Calculated properties

C$_{8}$H$_{12}$Ag$_{2}$N$_{4}$O$_{6}$S (C2/c, no. 15) | r2SCAN+rVV10 | electron effective mass m$_{n}$* (density of states) 4.6 m_e | 300 K effective density of conduction-band states N$_{C}$ 2.5e+20 cm^-3 | energy offset of the second conduction band from the first 0.23 eV | hole effective mass 3.3 m_e | valence-band density-of-states effective mass 3.0 m_e | N$_{V}$ (300 K) 1.3e+20 cm^-3
Ag$_{5}$BiSe$_{4}$ (Immm, no. 71) | DFT-r2SCAN | electron effective mass m$_{n}$* (density of states) 0.89 m_e | 300 K effective density of conduction-band states N$_{C}$ 2.1e+19 cm^-3 | energy offset of the second conduction band from the first 1.10 eV | hole effective mass 0.38 m_e | valence-band density-of-states effective mass 1.7 m_e | N$_{V}$ (300 K) 5.7e+19 cm^-3